Crystal; Symmetry; Functional; Remark; Result
delafossite CuInO2; R-3m; r2SCAN + spin-orbit coupling; The undoped crystal's own electrons and holes change the coefficient by 10 μV/K or more up to 10¹⁹ per cm³ at 600 K and up to 10²⁰ at 900 K, and the second set's often at heavier doping and lower temperature too. Those values, of which some even have their sign reversed, hang on the gap, and on giving electrons and holes the same relaxation time. r2SCAN usually makes a gap too narrow. HSE06 gives these bands a gap of 1.68 eV; "intrinsic thermopower at 600 K -324 μV/K; intrinsic thermopower at 900 K -212 μV/K"
YPdAs; Pnma, #62; HSE06 + spin-orbit coupling; -; "intrinsic thermopower at 300 K 0 μV/K; intrinsic thermopower at 600 K -6 μV/K; intrinsic thermopower at 900 K -12 μV/K"
ordered Ba0.25Sr0.75BiO3; P1, #1; r2SCAN + spin-orbit coupling; The undoped crystal's own electrons and holes change the coefficient by 10 μV/K or more up to 10¹⁸ per cm³ at 600 K and up to 10¹⁹ at 900 K, and the second set's often at heavier doping and lower temperature too. Those values, of which some even have their sign reversed, hang on the gap, and on giving electrons and holes the same relaxation time. r2SCAN usually makes a gap too narrow. HSE06 gives these bands a gap of 0.96 eV; "S (undoped, highest-σ direction, 300 K) -176 μV/K; S (undoped, highest-σ direction, 600 K) -151 μV/K; S (undoped, highest-σ direction, 900 K) -138 μV/K; undoped Seebeck coefficient along the second-best conducting direction at 300 K -382 μV/K; undoped Seebeck coefficient along the second-best conducting direction at 600 K -118 μV/K; undoped Seebeck coefficient along the second-best conducting direction at 900 K -88 μV/K"
TeSe3O; P1, #1; r2SCAN + spin-orbit coupling; The undoped crystal's own electrons and holes change the coefficient by 10 μV/K or more up to 10¹⁸ per cm³ at 900 K, and the second set's often at heavier doping and lower temperature too. Those values hang on the gap, and on giving electrons and holes the same relaxation time. r2SCAN usually makes a gap too narrow. HSE06 gives these bands a gap of 1.97 eV; intrinsic thermopower at 900 K -262 μV/K
KAg2SbS4; I-42m, #121; r2SCAN + spin-orbit coupling; The undoped crystal's own electrons and holes change the coefficient by 10 μV/K or more up to 10¹⁹ per cm³ at 900 K, and the second set's often at heavier doping and lower temperature too. Those values hang on the gap, and on giving electrons and holes the same relaxation time. r2SCAN usually makes a gap too narrow. HSE06 gives these bands a gap of 1.28 eV; "intrinsic thermopower at 300 K -386 μV/K; intrinsic thermopower at 600 K -205 μV/K; intrinsic thermopower at 900 K -139 μV/K"
SrAgSF; P4/nmm, #129; r2SCAN + spin-orbit coupling; -; "thermopower S (undoped, a direction, 900 K) -395 μV/K; Sc (undoped, 900 K) -980 μV/K"
SrAg2GeS4; I222; HSE06 + spin-orbit coupling; -; "thermopower S (undoped, a direction, 900 K) -214 μV/K; thermopower S (undoped, b direction, 900 K) -80 μV/K; Sc (undoped, 900 K) -316 μV/K"
K4P3; Cmcm, #63; HSE06 + spin-orbit coupling; -; "intrinsic thermopower at 300 K 0 μV/K; intrinsic thermopower at 600 K 0 μV/K; intrinsic thermopower at 900 K 0 μV/K"